DFT results

Crystal	Space group	Case	Theory	Remark	Result	experiment
Ge7S2SeTe4	R3m	under biaxial strain of +1.6% in the (0001) plane	vdW-DF-C09	-	harmonic mean of the directional hole effective masses 0.290 m_e	-
Ga4Al2AsSb5	C2	(001)-plane biaxial strain: +1%, cell clamped out of plane	DFT-r2SCAN	-	harmonic mean of the directional hole effective masses 0.101 m_e; strain energy per atom 2.239 meV per atom; average in-plane stress (σ_xx + σ_yy)/2 (tensile > 0) 1.317 GPa	-
β-SnSe	-	(001)-plane biaxial strain: +3%, cell clamped out of plane	r2SCAN+rVV10	-	harmonic mean of the directional hole effective masses 0.122 m_e; strain energy per atom 10.91 meV per atom; average in-plane stress (σ_xx + σ_yy)/2 (tensile > 0) 2.007 GPa	unstrained SnSe (orthorhombic, Pnma): hole mass 0.15 m_e (density-of-states)
COSe	R3m	under biaxial strain of +3% in the (10-10) plane	rVV10	doubtful	harmonic mean of the directional hole effective masses 2.118 m_e	-
CsSb	P2_1/c	-	revTPSS	-	harmonic mean of the directional hole effective masses 0.597 m_e	-
C18H10Cl2O2Se2	P-1	external pressure of 2 GPa	r2SCAN+D3(BJ)	doubtful	harmonic mean of the directional hole effective masses 4.495 m_e	-
LaAg5Te4	C2/m	-	r2SCAN-L	-	harmonic mean of the directional hole effective masses 0.133 m_e	-
Be2Zn3Te5	R3m	-	DFT-PBEsol	-	harmonic mean of the directional hole effective masses 0.255 m_e	-